DFT results

| Compound | Symmetry | Method | Remark | Enthalpy of formation [eV atom⁻¹] |
|---|---|---|---|---|
| NaLiTiTeO6 | R3 | RPA@r²SCAN | - | -2.13 |
| ZnLuAlTe4 | I-4, no. 82 | r²SCAN | - | -0.78 |
| RbNa2Bi | Pmmn | SG4 | - | -0.33 |
| U2Ni3Al | P63/mmc, no. 194 | HSE06 | doubtful: it includes the strain energy of another functional's geometry | -0.41 |
| Pd5Pt | P-62m, no. 189 | PET-OMat-S (machine-learned potential) | - | 0.01 |
| Ti2Nb3MoC4 | P3m1, no. 156 | PBEsol | - | -0.41 |
| Hf5C4N | R-3m | SevenNet-0 (machine-learned potential) | - | -1.19 |
| LiIr2CuO6 | R3 | RPA@r²SCAN | doubtful: it includes the strain energy of another functional's geometry | -0.87 |
| BeHgCdS3 | Imm2, no. 44 | r²SCAN | - | -0.65 |
| RbAg2TlSe2 | P-3m1, no. 164 | r²SCAN | - | -0.57 |
| L12 Mn3Ge | - | LDA | - | 0.02 |
| CaScPd2As2 | P-3m1, no. 164 | PBEsol | - | -1.02 |
| CoAg3Sn4 | P-3m1, no. 164 | PBEsol | - | -0.01 |
| TaTiW2Mo2 | I4/mmm, no. 139 | r²SCAN | - | -0.12 |
| Hf2Mo2C3 | R-3m, no. 166 | PBEsol | - | -0.32 |
| AuIF6 | Fm-3m, no. 225 | PBEsol | - | -1.25 |